crystal; space group; functional; remark; density of states N(E) averaged over approximately EF ± 0.4 eV [states/eV per atom]
ScICl; No. 2; DFT (LDA); doubtful: a label or description may not fit the structure that was computed; 0.765
HfTi2Zn2Al2; No. 10; DFT-r2SCAN; -; 0.671